Calculated properties

Formula  System  Method  Remark  log10 permeability coefficient (mol m⁻¹ s⁻¹ Pa⁻¹) for that cell at 200 °C, dilute gas  log10 permeability coefficient (mol m⁻¹ s⁻¹ Pa⁻¹) for that cell at 400 °C, dilute gas  log10 permeability coefficient (mol m⁻¹ s⁻¹ Pa⁻¹) for that cell at 900 °C, dilute gas
densified SiO2 glass  one H2O molecule, at one cell's bottleneck, in a ring of 10 Si and 10 O atoms, centred 2.01 Å from the nearest atom of the undisturbed glass, closest contact H to O 1.87 Å  transition-state theory on r2SCAN+rVV10  not checked against measurements; the glass is a bond-switching model; a lower path may be missing; uncertain by an order of magnitude or more; a real film may be far more permeable  -22.7  -20.6  -18.4